Calculated properties

DFT-r2SCAN run on orthorhombic ScFe2Si2 [Pbcm] finished: ρ = 5.37 g cm⁻³, E_hull (compound itself excluded from the hull) = -45 meV per atom, cohesive energy (E_coh) = 5.11 eV per atom
DFT-r2SCAN run on L10 CrPt finished: ρ = 14.36 g cm⁻³, cohesive energy (E_coh) = 5.06 eV per atom, density of states at the Fermi level = 0.55 per eV per atom
DFT-r2SCAN run on Zr3NbC4 [Pm-3m] finished: ρ = 6.85 g cm⁻³, E_hull (compound itself excluded from the hull) = 17 meV per atom, cohesive energy (E_coh) = 7.66 eV per atom, density of states at the Fermi level = 0.22 per eV per atom
DFT-r2SCAN run on rhombohedral rhodium(III) oxide [R-3c] finished: ρ = 7.97 g cm⁻³, E_hull (compound itself excluded from the hull) = 7 meV per atom, cohesive energy (E_coh) = 4.77 eV per atom [experiment: density 8.2 g/cm³ (rhombohedral)]
DFT-r2SCAN run on corundum-type Mg4Ta2O9 [P-3c1] finished: ρ = 6.22 g cm⁻³, E_hull (compound itself excluded from the hull) = -24 meV per atom, cohesive energy (E_coh) = 6.31 eV per atom
DFT-r2SCAN run on V3Te4 [C2/m] finished: ρ = 6.42 g cm⁻³, E_hull (compound itself excluded from the hull) = 0 meV per atom, cohesive energy (E_coh) = 3.89 eV per atom, density of states at the Fermi level = 0.60 per eV per atom
r2SCAN+U run on Pr2NiCoO6 [P21/c] finished: ρ = 7.25 g cm⁻³, E_hull (compound itself excluded from the hull) = -13 meV per atom
r2SCAN+rVV10 run on monoclinic Ag2TeS3 [Cc] finished: ρ = 5.39 g cm⁻³, E_hull (compound itself excluded from the hull) = -5 meV per atom, cohesive energy (E_coh) = 3.10 eV per atom